Computed values

1. zinc-blende CSi, vacancy on the Si sublattice, 3C polytype, charge state +1, S = 1/2, approximately C_2v symmetry: PBEsol on HSE06 geometries (remark: a lower, rearranged state exists; the state is in doubt; may be spin-contaminated) N↑ − N↓ summed over all C atoms 0.93 electrons, N↑ − N↓ summed over all Si atoms 0.07 electrons